{"formula": "gas-phase CoOI fragmenting into CoI and atomic oxygen", "xc": "PBE0-D3(BJ)//ωB97X-D3(BJ)", "remark": "not checked against measurements", "bond dissociation energy (BDE) at 0 K [eV]": 4.05}
{"formula": "TaCl4 + GeH3 dissociation channel of the isolated Ta(GeH3)Cl4 molecule", "xc": "ωB97M-V//ωB97X-D3(BJ)", "remark": "not checked against measurements", "bond dissociation energy (BDE) at 0 K [eV]": 1.69}
{"formula": "gas-phase dissociation GeMe3(SMe) → GeMe2(SMe) + CH3", "xc": "PBE0-D3(BJ)//ωB97X-D3(BJ)", "remark": "not checked against measurements", "bond dissociation energy (BDE) at 0 K [eV]": 3.21}
{"formula": "the gas-phase dissociation TiH3 → TiH2 + H", "xc": "B2GP-PLYP-D3(BJ)//ωB97X-D3(BJ)", "remark": "not checked against measurements", "bond dissociation energy (BDE) at 0 K [eV]": 2.46}
{"formula": "Sc(NH2)2 + NH2 dissociation channel of the isolated Sc(NH2)3 molecule", "xc": "PBE0-D3(BJ)//ωB97X-D3(BJ)", "remark": "not checked against measurements", "bond dissociation energy (BDE) at 0 K [eV]": 4.22}
{"formula": "gas-phase CHBr fragmenting into CH and atomic bromine", "xc": "B2GP-PLYP-D3(BJ)//ωB97X-D3(BJ)", "remark": "not checked against measurements; a ground state's spin is unsure", "bond dissociation energy (BDE) at 0 K [eV]": 3.24}
{"formula": "the gas-phase dissociation ZnFBr → ZnBr + F", "xc": "CCSD(T)//ωB97X-D3(BJ)", "remark": "not checked against measurements", "bond dissociation energy (BDE) at 0 K [eV]": 5.25}
{"formula": "gas-phase TeO2Br fragmenting into TeOBr and atomic oxygen", "xc": "B2GP-PLYP-D3(BJ)//ωB97X-D3(BJ)", "remark": "not checked against measurements", "bond dissociation energy (BDE) at 0 K [eV]": 2.35}
{"formula": "gas-phase V(O)H3 fragmenting into VH3 and atomic oxygen", "xc": "PBE0-D3(BJ)//ωB97X-D3(BJ)", "remark": "not checked against measurements", "bond dissociation energy (BDE) at 0 K [eV]": 5.85}
{"formula": "gas-phase dissociation Ru(CO)4(PMe3) → Ru(CO)4 + PMe3", "xc": "PBE0-D3(BJ)//ωB97X-D3(BJ)", "remark": "not checked against measurements", "bond dissociation energy (BDE) at 0 K [eV]": 2.02}
{"formula": "the gas-phase dissociation SiMe(OSiH3) → SiMe + SiH3O", "xc": "ωB97M-V//ωB97X-D3(BJ)", "remark": "not checked against measurements", "bond dissociation energy (BDE) at 0 K [eV]": 5.43}
{"formula": "gas-phase dissociation HfF(NMe2)3 → Hf(NMe2)3 + F", "xc": "ωB97M-V//ωB97X-D3(BJ)", "remark": "not checked against measurements", "bond dissociation energy (BDE) at 0 K [eV]": 7.14}